First-principles data

At the DFT (r2SCAN) level, Ga2Ir2Fe2TiHf [P-4m2] shows a Fe–Ga nearest-neighbor distance of 2.59 Å, an Ir–Ga nearest-neighbor distance of 2.59 Å, a Ti–Fe nearest-neighbor distance of 2.59 Å, a Ti–Ir nearest-neighbor distance of 2.59 Å and a Hf–Ir nearest-neighbor distance of 2.65 Å. At the r2SCAN+U level, W3PuK2O12 [R-3m] shows a W–O nearest-neighbor distance of 1.89 Å, a Pu–O nearest-neighbor distance of 2.22 Å and a K–O nearest-neighbor distance of 2.81 Å. According to DFT (r2SCAN), Y4RhGa12 [Im-3m] has a Rh–Ga nearest-neighbor distance of 2.50 Å, a distance between nearest gallium atoms of 2.78 Å and an Y–Ga nearest-neighbor distance of 3.03 Å. According to DFT (r2SCAN), ZrHf3O [Pm-3m] has a Hf–O nearest-neighbor distance of 2.26 Å and a Hf–Zr nearest-neighbor distance of 3.19 Å. At the DFT (r2SCAN) level, Hf7S12 [P-1] shows a Hf–S nearest-neighbor distance of 2.47 Å. According to DFT (r2SCAN), Ca2Ni3Ga4 [Fmmm] has a Ni–Ga nearest-neighbor distance of 2.42 Å and a Ca–Ga nearest-neighbor distance of 2.99 Å. According to r2SCAN+rVV10, CuHP2O6 [C2/c] has a H–O nearest-neighbor distance of 1.19 Å, a P–O nearest-neighbor distance of 1.48 Å and a Cu–O nearest-neighbor distance of 1.85 Å. According to r2SCAN+rVV10, IrAuBr4 [C2/c] has an Au–Br nearest-neighbor distance of 2.40 Å and an Ir–Br nearest-neighbor distance of 2.49 Å. According to r2SCAN+rVV10, NaLiGa2Se4 [I-4] has a Ga–Se nearest-neighbor distance of 2.40 Å, a Li–Se nearest-neighbor distance of 2.63 Å and a Na–Se nearest-neighbor distance of 2.79 Å. According to DFT (r2SCAN), Sc4SnSiC2 [P-6m2] has a Sc–C nearest-neighbor distance of 2.26 Å, a Sc–Si nearest-neighbor distance of 2.90 Å and a Sc–Sn nearest-neighbor distance of 3.19 Å. At the DFT (r2SCAN) level, Pu2F5 [Ibam] shows a Pu–F nearest-neighbor distance of 2.45 Å. According to DFT (r2SCAN), Sr8Ga2P [C2/m] has a Sr–P nearest-neighbor distance of 2.98 Å and a Sr–Ga nearest-neighbor distance of 3.23 Å. According to DFT (r2SCAN), TcCa2NaH6 [Fm-3m] has a Tc–H nearest-neighbor distance of 1.75 Å, a Na–H nearest-neighbor distance of 2.02 Å and a Ca–H nearest-neighbor distance of 2.67 Å. According to r2SCAN+rVV10, OsRb2O2Cl4 [I4/mmm] has an Os–O nearest-neighbor distance of 1.74 Å, an Os–Cl nearest-neighbor distance of 2.40 Å and a Rb–Cl nearest-neighbor distance of 3.35 Å. At the DFT (r2SCAN) level, La4YN5 [I4] shows an Y–N nearest-neighbor distance of 2.29 Å and a La–N nearest-neighbor distance of 2.49 Å. According to DFT (r2SCAN), BiSc4SbSe2 [P2/m] has a Sc–Se nearest-neighbor distance of 2.76 Å, a Sc–Sb nearest-neighbor distance of 2.90 Å and a Sc–Bi nearest-neighbor distance of 2.94 Å. At the DFT (r2SCAN) level, Sn2AuAg2 [P-1] shows an Ag–Sn nearest-neighbor distance of 2.85 Å and an Au–Sn nearest-neighbor distance of 2.85 Å. According to DFT (r2SCAN), Y5IrCu4 [P4/mmm] has an Y–Ir nearest-neighbor distance of 2.96 Å and an Y–Cu nearest-neighbor distance of 2.99 Å. According to DFT (r2SCAN), Hf3B2Bi [P63/mmc] has a Hf–B nearest-neighbor distance of 2.32 Å and a Hf–Bi nearest-neighbor distance of 3.14 Å. According to DFT (r2SCAN), SnPd2SrAs [P4/nmm] has a Pd–As nearest-neighbor distance of 2.56 Å, a Pd–Sn nearest-neighbor distance of 2.66 Å and a Sr–As nearest-neighbor distance of 3.31 Å. According to r2SCAN+rVV10, C12H13Br2N3Pd [P-1] has a H–C nearest-neighbor distance of 1.08 Å, a distance between nearest carbon atoms of 1.33 Å, a N–C nearest-neighbor distance of 1.34 Å, a Pd–C nearest-neighbor distance of 1.98 Å and a Pd–Br nearest-neighbor distance of 2.44 Å. According to r2SCAN+rVV10, KSbI4 [C2/m] has a Sb–I nearest-neighbor distance of 3.01 Å and a K–I nearest-neighbor distance of 3.46 Å. According to DFT (r2SCAN), V2ZrBaO8 [C2/m] has a V–O nearest-neighbor distance of 1.65 Å, a Zr–O nearest-neighbor distance of 2.06 Å and a Ba–O nearest-neighbor distance of 2.75 Å. According to DFT (r2SCAN), Li2AgP2O7 [C2/c] has a P–O nearest-neighbor distance of 1.49 Å, a Li–O nearest-neighbor distance of 1.90 Å and an Ag–O nearest-neighbor distance of 2.11 Å.